Calculated properties

* hydroxyl-covered anatase TiO2(001) with a terminal OH density of 4.7 × 10¹⁴ cm⁻², Ti atom (in Cl3Ti; bonded to 3 Cl, and to 2 O of the surface) of the adsorbed product of the step O-H* + TiCl4 → O-TiCl3* + HCl, adsorption density 0.78 nm⁻²: r2SCAN ΔSCF on r2SCAN+rVV10 geometries (remark: not checked against measurements; the real surface's full reconstruction is left out; the product may have lower forms; less sure for a transition metal in a compound) initial-state term of ΔE_B(Ti 2p3/2) relative to Ti attached to 4 Cl in TiCl4 gas -0.34 eV